{"formula": "SnMoO5", "sg": "P21/m", "case": "free-standing 2D crystal, 2-layer slab", "xc": "rev-vdW-DF2", "calculated electronic band gap [eV]": 2.4}
{"formula": "Ga3Sn", "sg": "Cm", "case": "Cd dopant on a Ga site (site 1 of 3), 1-in-24 replacement", "xc": "MACE-MPA-0 (machine-learned potential)", "substitution energy [eV]": 0.1}